DFT results

According to PBEsol, SiC: 4H-SiC with 2 Al and 1 C added, and 3 Si removed, in charge state −2, structure e4d4e6 has an energy from the start of 0.00 eV.

At the PBEsol level, configuration 424446 of the defect with charge −1 formed in α-quartz SiO2 by removing 2 Si and adding 1 F, 2 Ge and 2 O shows an energy from the start of -2.49 eV.